DFT-PBEsol run on trigonal ordered Sn0.125Ge0.75Si0.125 (P3m1, trigonal), neutral Sn-site vacancy, supercell of 32 atoms finished: theoretical energy separation between the highest filled and lowest empty states = 0.000 eV
r²SCAN0+D4 run on MgCdZnO3 (P3m1), neutral Cd vacancy (site 1 of 2), 36-atom cell finished: theoretical energy separation between the highest filled and lowest empty states = 1.241 eV, total magnetization of the cell = 2 Bohr magnetons, maximum atom-resolved spin moment = 0.606 Bohr magnetons
DFT (LDA) run on rhombohedral BiSnSbTe4 (R3m, rhombohedral), neutral Te-on-Bi antisite, supercell of 28 atoms finished: theoretical energy separation between the highest filled and lowest empty states = 0.000 eV
DFT (LDA) run on ordered Sn0.5Ge0.5Bi2Se2Te2, two-dimensional (2D) nanosheet finished: theoretical energy separation between the highest filled and lowest empty states = 0.132 eV
HSE06@PBE run on layered alpha-lithium aluminum oxide, neutral H interstitial, supercell of 28 atoms finished: theoretical energy separation between the highest filled and lowest empty states = 3.357 eV, total magnetization of the cell = 1 Bohr magnetons, maximum atom-resolved spin moment = 0.220 Bohr magnetons
DFT (LDA) run on trigonal SnSSe (P3m1, trigonal), Bi on the Se site (site 2 of 3), on 1 of 12 sublattice sites finished: theoretical energy separation between the highest filled and lowest empty states = 0.000 eV
DFT-PBE run on trigonal gallium antimonide (P3m1, trigonal), Ge on the Ga site, on 1 of 18 sublattice sites finished: theoretical energy separation between the highest filled and lowest empty states = 0.000 eV
DFT-PBE run on orthorhombic Ga2AsBi (C222, orthorhombic), neutral Bi-site vacancy, 32-atom supercell, -1.5% in-plane biaxial strain, (110)-oriented in the ordered crystal's frame finished: theoretical energy separation between the highest filled and lowest empty states = 0.000 eV
DFT (LDA) run on Li3FeF6 (P-31m), Ni substituting for Li (site 2 of 2), 1 in 9 (remark: doubtful) finished: theoretical energy separation between the highest filled and lowest empty states = 0.000 eV
DFT-PBE run on tetragonal GaIn3Sc2N6 (P4mm, tetragonal), Cd on the Sc site (site 1 of 2), on 1 of 8 sublattice sites finished: theoretical energy separation between the highest filled and lowest empty states = 0.000 eV
DFT (LDA) run on triclinic ordered Sn0.1875Si0.3125Ge0.5 (P1, triclinic) finished: theoretical energy separation between the highest filled and lowest empty states = 0.000 eV
DFT-PBE run on CdHg5S5Se (P3m1) finished: theoretical energy separation between the highest filled and lowest empty states = 0.000 eV
SCAN run on tetragonal In6AsSb5 (P-4m2, tetragonal), neutral As-on-Sb antisite (site 1 of 3), supercell of 24 atoms finished: theoretical energy separation between the highest filled and lowest empty states = 0.000 eV
DFT-r2SCAN run on zincblende mercuric selenide (F-43m, cubic), As on the Se site, on 1 of 16 sublattice sites finished: theoretical energy separation between the highest filled and lowest empty states = 0.000 eV
DFT-r2SCAN run on monoclinic ordered In0.5Al0.5N (Cm, monoclinic), C on the N site (site 6 of 6), on 1 of 18 sublattice sites (remark: doubtful) finished: theoretical energy separation between the highest filled and lowest empty states = 0.459 eV
DFT-PBEsol run on trigonal Zn6S4SeTe (P3m1, trigonal) finished: theoretical energy separation between the highest filled and lowest empty states = 0.184 eV
vdW-DF-C09 run on orthorhombic vanadium(III) oxide chloride (Pmmn, orthorhombic), +1.5% biaxial strain in the (001) plane finished: theoretical energy separation between the highest filled and lowest empty states = 0.000 eV
revPBE+D3(BJ) run on rhombohedral ordered In0.5Ga0.5As0.5Sb0.5 (R3m, rhombohedral), neutral Ga-on-Sb antisite, supercell of 28 atoms finished: theoretical energy separation between the highest filled and lowest empty states = 0.000 eV
HSE03 run on laitakarite (Bi4Se3), neutral Se-site vacancy (6-fold site), supercell of 28 atoms finished: theoretical energy separation between the highest filled and lowest empty states = 0.137 eV
DFT (LDA) run on tetragonal ordered Sn0.25Ge0.125Si0.625 (P-42m, tetragonal), neutral Si interstitial, supercell of 32 atoms finished: theoretical energy separation between the highest filled and lowest empty states = 0.000 eV
RPBE run on GaAlNP (R3m), Ge substituting for Al, 1 in 7 finished: theoretical energy separation between the highest filled and lowest empty states = 0.000 eV
optB88-vdW run on WMoS3Te (P3m1), Ga substituting for W (next to 3 S and 3 Te), 1 in 6 finished: theoretical energy separation between the highest filled and lowest empty states = 0.000 eV
DFT-PBEsol run on monoclinic SnPb4Te5 (C2/m, monoclinic), In on the Pb site (site 1 of 2), on 1 of 12 sublattice sites finished: theoretical energy separation between the highest filled and lowest empty states = 0.000 eV, theoretical largest eigenvalue gap in the neighborhood of the Fermi level = 0.287 eV; vs experimental value: Pb0.8Sn0.2Te (alloy, Fm-3m): band gap 0.21 eV (300 K, p-type, near-surface region, from extrapolation of capacitance curve, electrolyte capacitance-voltage)
DFT-PBEsol run on Al3PAs2 (I-4m2), neutral As vacancy, 54-atom cell (remark: doubtful: the moment doesn't fit the electron count, so bands are partly filled on this k-mesh) finished: theoretical energy separation between the highest filled and lowest empty states = 0.000 eV